Computed values

When BaCoInO4 (No. 4) is calculated with r²SCAN+U, the density is 6.74 g/cm³ and the energy above competing phases is 85 meV/atom.
When Co3AsP (No. 1) is calculated with r²SCAN+rVV10, the density is 7.77 g/cm³, the energy above competing phases is 173 meV/atom, the cohesive energy is 4.51 eV/atom and the states at Fermi level is 0.39 per eV per atom.
When Mn3InGaAs4 (No. 6) is calculated with r²SCAN+rVV10, the density is 6.13 g/cm³, the energy above competing phases is 45 meV/atom, the cohesive energy is 3.51 eV/atom and the states at Fermi level is 0.33 per eV per atom.
When ZrWO5 (No. 2) is calculated with r²SCAN+rVV10, the density is 6.96 g/cm³, the energy above competing phases is 34 meV/atom and the cohesive energy is 7.02 eV/atom.